Computed values

[PBEsol] adsorbed Co monomer on Si(100)-(2×1) with one H at each end of every surface dimer (remark: the same calculation in r2SCAN+rVV10 missed its lab check on metal adatoms; it lies within the top layers, so is no ordinary adatom): E_b of the adatom relative to the free atom (negative = bound) = -4.933 eV
[r²SCAN] S_Al substitutional defect at the Σ9 (221)[1-10] symmetric tilt GB in RuAl (CsCl type), Al-site substitution at the site of greatest compression, GB area per solute 0.80 nm² (remark: not checked against measurements): ΔE_seg from a substitutional site in bulk RuAl (negative = attractive) = -0.80 eV